{"formula": "Fr3AlF6", "sg": "Fm-3m", "xc": "r²SCAN", "mean electron effective mass [electron masses]": 0.38}
{"formula": "Ag2VF6", "sg": "P21/c", "xc": "r²SCAN+U", "mean electron effective mass [electron masses]": 19.00}
{"formula": "Cu2In2SiS6", "sg": "Cc", "xc": "r²SCAN", "mean electron effective mass [electron masses]": 0.24}
{"formula": "CuBaSi₄O₁₀", "sg": "#130", "xc": "r²SCAN", "mean electron effective mass [electron masses]": 47.00}
{"formula": "PbCs₂S₂", "sg": "#14", "xc": "r²SCAN+rVV10", "mean electron effective mass [electron masses]": 1.10}
{"formula": "Sn₂Na₂S₃", "sg": "#8", "xc": "r²SCAN+rVV10", "mean electron effective mass [electron masses]": 0.90}
{"formula": "WCl₃", "sg": "#1", "xc": "r²SCAN+U+rVV10", "mean electron effective mass [electron masses]": 11.00}
{"formula": "PdPr₂RaO₅", "sg": "#127", "xc": "r²SCAN", "mean electron effective mass [electron masses]": 3.30}
{"formula": "ReSbO₂F₈", "sg": "#14", "xc": "r²SCAN+rVV10", "mean electron effective mass [electron masses]": 45.00}
{"formula": "HfHg₃S₂Cl₆", "sg": "#14", "xc": "r²SCAN+rVV10", "mean electron effective mass [electron masses]": 0.81}
{"formula": "Ti₃LiO₆", "sg": "#8", "xc": "r²SCAN+U", "mean electron effective mass [electron masses]": 4.00}
{"formula": "C₂₆H₂₀FeN₁₀O₄S₂", "sg": "#2", "xc": "r²SCAN+rVV10", "mean electron effective mass [electron masses]": 15.00}
{"formula": "Sn₂CrSr₃O₉", "sg": "#12", "xc": "r²SCAN+U", "mean electron effective mass [electron masses]": 3.20}
{"formula": "CsTlZrF6", "sg": "P312", "xc": "r²SCAN", "mean electron effective mass [electron masses]": 1.40}
{"formula": "CaTl₂Br₈", "sg": "#12", "xc": "r²SCAN+rVV10", "mean electron effective mass [electron masses]": 0.42}
{"formula": "K3LiSi4", "sg": "Pnma", "xc": "r²SCAN", "mean electron effective mass [electron masses]": 0.86}
{"formula": "ZrNbO4", "sg": "Cmmm", "xc": "r²SCAN", "mean electron effective mass [electron masses]": 1.00}
{"formula": "FrPb2F5", "sg": "I4/mmm", "xc": "r²SCAN+rVV10", "mean electron effective mass [electron masses]": 0.42}
{"formula": "MnFe2Sb2(PO4)6", "sg": "R-3", "xc": "r²SCAN+U", "mean electron effective mass [electron masses]": 28.00}
{"formula": "BaAl2TiO6", "sg": "C2/c", "xc": "r²SCAN", "mean electron effective mass [electron masses]": 36.00}
{"formula": "NaLaSe4", "sg": "P4/nbm", "xc": "r²SCAN+rVV10", "mean electron effective mass [electron masses]": 0.54}
{"formula": "Co(HSeO₃)₂·2H₂O", "sg": "#14", "xc": "r²SCAN+U+rVV10", "mean electron effective mass [electron masses]": 2.40}
{"formula": "C₃H₇ClOSn", "sg": "#14", "xc": "r²SCAN+rVV10", "mean electron effective mass [electron masses]": 1.50}
{"formula": "V₉S₈", "sg": "#1", "xc": "r²SCAN", "mean electron effective mass [electron masses]": 6.20}